First-principles data

compound  space group  system  functional  remark  result
CoPd2NiSi4  Pm, monoclinic  under biaxial strain of -3% in the (001) plane, other dimensions fixed  r2SCAN meta-GGA  -  mean nearest-neighbour distance 2.292 Å; smallest first-neighbour distance of nickel 2.269 Å; distance from Ni to its farthest first-shell neighbor 2.737 Å
NaLi2AcBi2  P-3m1  -  PET-OMat-S (machine-learned potential)  -  C44 27.05 GPa; Poisson's ratio ν_H in the Hill approximation 0.186; polycrystalline longitudinal elastic wave velocity v_l 3.106 km/s; transverse elastic wave velocity in the polycrystal 1.928 km/s; Debye temperature from elastic wave velocities 209.2 K
MnFe2Ge3  Cmmm, orthorhombic  -  PET-OMat-S (machine-learned potential)  -  modulus of rigidity (Hill average) 84.99 GPa; Hill-averaged Young's modulus 210.9 GPa; Poisson's ratio ν_H in the Hill approximation 0.241; polycrystalline longitudinal elastic wave velocity v_l 5.862 km/s; transverse elastic wave velocity in the polycrystal 3.425 km/s; Debye temperature from elastic wave velocities 461.8 K
Nb4PbC2  R-3m, rhombohedral  -  PET-MAD-S 1.6 (machine-learned potential)  without LO-TO splitting  highest optical phonon frequency at Γ 580 cm^-1
C24H20Si  P-421c  -0.5% biaxial strain in the (110) plane  r²SCAN+D3(BJ)-ATM  -  harmonic average of the effective mass of holes over crystal directions 2.723 mₑ
Pd3Mg7  Im-3m, cubic  -  SevenNet-l3i5 (machine-learned potential)  -  formation energy -0.4 eV/atom
VTe2  P63mc, hexagonal  -  DFT-LDA  -  magnetic moment 0.3 Bohr magnetons per atom
Fe3PtNi4  Pmmm, orthorhombic  -  DFT (PBEsol)  -  volume per atom 11 Å^3/atom